Calculated properties

Within r2SCAN+rVV10, LaThTe2Cl3 [P4/nmm] is found to have a magnetic moment of 0.0 μB/atom. Y4MgH6 [I4/mmm, tetragonal] was studied in DFT (r2SCAN), where its magnetic moment equals 0.0 μB/atom. Within r2SCAN+rVV10, K2NaSe2Br [P63/mmc, hexagonal] is found to have a magnetic moment of 0.0 μB/atom. Within DFT (PBE), CaMgCu2As2 [P-3m1, trigonal] is found to have a magnetic moment of 0.0 μB/atom.